According to r²SCAN, HgMg2P2 in P3m1, trigonal has an electron effective mass m* of 0.23 m0. At the r²SCAN level, TaTi2ScO8 in I-4m2, tetragonal shows a calculated bandgap of 3.22 eV. According to MACE-MPA-0 (machine-learned potential), AlGa5N6 in Cmmm, orthorhombic (under biaxial strain of +1% in the (001) plane) has an atomic volume of 9.6 Å³ per atom. According to r²SCAN, In4Rh3 in Cmmm, orthorhombic has a unit cell dimension a of 6.212 angstrom, a b of 9.123 angstrom, a unit-cell edge length c of 4.534 angstrom, a ρ_calc of 9.926 g/cm3 and an average nearest-neighbour interatomic distance of 2.742 angstrom.